Calculated properties

We ran ωB97X-D3(BJ) on the transition state of the gas-phase ligand exchange SiH2(CH3)(N(CH3)2) + Al(CH3)3 → SiH(CH3)2(N(CH3)2) + AlH(CH3)2 (singlet pathway) and found that its bond-breaking Si···H distance is 1.65 angstrom, its Mayer bond order of the scissile silicon–hydrogen bond is 0.42, its bond-breaking Al···C distance is 2.06 angstrom, its Mayer bond order of the scissile aluminum–carbon bond is 0.69, its distance between the Si and C atoms of the bond being made is 2.34 angstrom and its Mayer's bond order for the nascent silicon-carbon bond is 0.46.

When the reaction O-H* + O-Ta(NMe2)4* → (O)2Ta(NMe2)3* + HNMe2 (later ligand exchange; following O-H* + Ta(NMe2)5 → O-Ta(NMe2)4* + HNMe2; the grafted Ta is bonded to one O of the surface) on hexagonal La2O3(0001) hydroxylated to 10.0 OH/nm² (1.20 nm² supercell) is calculated with ωB97M-V//r²SCAN+rVV10 (remark: not checked against measurements), the reaction energy ΔE_r to the isolated products is 1.33 eV, the reaction energy including product desorption, at the best site found is -0.50 eV, the reaction energy with products still adsorbed is 0.30 eV and the E_des of the gaseous product is 1.03 eV.

When wurtzite ZnO with Ca on 16.7% of the cation sites (stress-free, one quasi-random Zn40Ca8O48 cell, uniform polarization reversal through the layered hexagonal structure) is calculated with GGA-PBEsol (remark: the same calculation in r2SCAN+rVV10 missed its lab check; real films switch at far lower fields), the ideal coercive field from the steepest point of the switching energy profile, forward is 14.1 MV/cm and the intrinsic coercive field for backward switching, from the steepest slope of the energy path is 14.2 MV/cm.

We ran r²SCAN on Cl at an interstitial site in amorphous Ga-Zn oxide (Ga:Zn = 1:1 at. ratio) (charge -1, as a chloride ion, with Cl bonded to Zn at 2.27 Å, Zn at 2.59 Å, Zn at 2.73 Å) (remark: a learned potential made the glass) and found that its highest harmonic frequency from a partial Hessian of the defect atoms only is 275 cm⁻¹ and its atoms-in-molecules (AIM) charge on that chlorine atom is -0.67 e.

We ran r²SCAN on HSE06 geometries on Pb on Ga's site in β-Ga2O3 (space group C2/m) (charge 0, spin 1/2, on the Ga site with 6 O at a mean 2.00 Å, about Cs symmetry, nucleus: Ga with 4 O at 1.81 to 1.85 Å, 3.44 Å from the atom with the most spin, mean of 2 alike) (remark: this charge is never the stable one; the isotropic part lacks core polarization; in a test radical the isotropic part was over 25% off the all-electron value) and found that its A_iso(⁶⁹Ga) is 37.4 MHz and its anisotropic part (A∥ − a_iso)/2 of the ⁶⁹Ga hyperfine interaction is 1.93 MHz.

We ran RPBE on solute Pt at the Mo(110)/bcc-Ta(110) CSL heterointerface (0.63 nm² of interface per solute atom, supercell with 9:8 surface cells, rotation angle 19.5°, in-plane strains in Ta of 1.1% and 1.1%) (remark: the same calculation in r2SCAN missed its lab check; an idealized interface, with no sites tried inside the Ta; an atom of the conductor has entered the other material) and found that its change in ideal work of separation per segregant atom, Rice-Wang thermodynamic model, segregant on the Mo fracture surface (negative if embrittling) is -0.75 eV.

We ran rev-vdW-DF2 on the surface reaction HCOOH_ads → COOH_ads + H_ads on Ir(211) with 12.8 × 10¹⁴ cm⁻² of preadsorbed F (supercell area of 1.09 nm²) (remark: this method missed its lab check on clean surfaces' barriers; the layer rearranges into a higher form than its reference, and a lower one may exist; the clean surface's value is doubtful) and found that its ΔE_TS relative to the clean surface (gas-phase reference for both) is 1.25 eV.

When the elementary step Mo(NH3)(PF3)* → Mo(NH3)* + PF3* on the Mo/N termination of β-Mo2N(001) is calculated with RPBE//rev-vdW-DF2 (remark: only an estimate, as no saddle converged), the activation barrier relative to the adsorbed reactant is 0.04 eV.

We ran HSE06 on interstitial O in amorphous Ga-Zn oxide (Ga:Zn = 1:2) (at a site where it rests at charge 0 as a peroxide ion, with O bonded to Ga at 1.97 Å, Zn at 2.29 Å, and O bonded to Zn at 2.05 Å, Ga at 2.11 Å, Zn at 2.21 Å) (remark: a learned potential made the glass; not checked against measurements, and a related check on crystals missed; the RPA puts such levels lower in energy; one site in one model) and found that its E_c − ε(2-/0) is 1.11 eV.

When the reaction SiI3OH* → SiI3* + OH* on Si-terminated Mo5Si3(110) is calculated with RPBE//rev-vdW-DF2 (remark: an adsorbed state has a lower form, perhaps behind a barrier; the path may rise further; only an estimate, as no saddle converged; the reactant is unbound in this method, so this means little), the activation barrier relative to the adsorbed reactant is 0.27 eV.

When Ag on Zn's site next to Sn on Zn's site in wurtzite ZnO (space group P63mc) (charge +2, spin 1/2, about C1 symmetry, nucleus: Zn with 4 O at 1.96 to 1.98 Å, 3.44 Å from the atom with the most spin) is calculated with DD-PBE0 on HSE06 geometries (remark: the isotropic part lacks core polarization), the ⁶⁷Zn Fermi contact parameter a is -5.91 MHz and the ⁶⁷Zn anisotropic hyperfine constant b (A∥ = a + 2b) is -0.69 MHz.

We ran r²SCAN on the recoil ejection of SiHCl from the surface of H-terminated Si(100)-(2×1) (one H per dimer atom) after addition of 2.5 HCl per nm² (T = 0 K, supercell area 1.18 nm², outward normal recoil of the whole SiHCl species, with its Si atom 3.12 Å deeper than the topmost atom and 2 Si–Si bonds to the surface) and found that its average Si-Si bond length to the surface before the kick is 2.34 angstrom, its d(Si-H) within the group, prior to the kick is 1.49 angstrom, its d(Si-Cl) within the group, prior to the kick is 2.07 angstrom and its Σq_Bader of the group before the kick is -0.17 e.

We ran G₀W₀@r²SCAN + r²SCAN relaxation energies on an aluminum interstitial in zircon-type ZrSiO4 (remark: a lower state may be missing; the host's gap may be too narrow; the carriers probably lie mostly on the host's atoms; not converged with the cell's size; not checked against measurements) and found that its ε(0/+) − E_v is 6.23 eV.

When a Ga atom (neighbours O at 1.92, 1.96, 1.99 and 2.06 Å; H at 1.60 Å; nearest metal Ga at 2.87 Å; 1.6 Å from the defect) at interstitial H (charge -1; as H on metal; nearest metals Ga at 1.6 Å, Zn at 2.0 Å, Ga at 3.1 Å, Zn at 3.1 Å and Zn at 3.2 Å) in amorphous gallium zinc oxide with an atomic Ga:Zn ratio of 5:1 is calculated with HSE06 ΔSCF on r²SCAN geometries (remark: not checked against measurements; a learned potential made the glass; usually not the lowest form at this charge; includes a lasting rearrangement of the glass; without the cell's charged background, about 0.2 eV higher per unit of positive charge), the ΔBE(Ga 2p) relative to the Ga mean in the defect-free film is -0.33 eV.

We ran ωB97M-V//r²SCAN+rVV10 with a CCSD(T) cluster correction on the reaction P(SiH3)3(g) + Cl* → P(SiH3)2* + SiH3Cl(g) (exchange with a surface group; the two bonds swap partners) at a surface Ge atom on (2×1) phase of Cl-covered Ge(001) (2.56 nm² supercell) (remark: not checked against measurements) and found that its net reaction energy including product desorption, from separated reactants to separated products is -0.83 eV and its reaction energy from separated reactants to adsorbed products, before desorption is -0.80 eV.

We ran r²SCAN on 1L-GeSe in the SnS-type phase (at +2% strain along the zigzag axis with the other axis held, in a form that is relaxed from a start with the two planes slid opposite ways, and the metals close together between the chalcogens, on the polar form's lattice) (remark: not checked against measurements) and found that its energy measured from that of the polar phase is -41.51 meV per 4-atom cell.